Calculated properties

Within r²SCAN+rVV10, ordered Mg0.5Hg0.5Te (#160) (at 300 K) is found to have an ω at 50% κ_ph accumulation of 33 1/cm and an ω at 90% κ_ph accumulation of 68 1/cm.

CoSi(BO3)2 (#148) (at 600 K) was studied in r²SCAN+U, where its ω at 50% κ_ph accumulation equals 130 1/cm and its ω at 90% κ_ph accumulation equals 414 1/cm.

Within r²SCAN+U, NaLaCoWO6 (#4) (at 600 K) is found to have an ω at 50% κ_ph accumulation of 53 1/cm and an ω at 90% κ_ph accumulation of 290 1/cm.

Within DFT (r2SCAN), LuCu2O4 (#15) (at 300 K) is found to have an ω at 50% κ_ph accumulation of 60 1/cm and an ω at 90% κ_ph accumulation of 149 1/cm.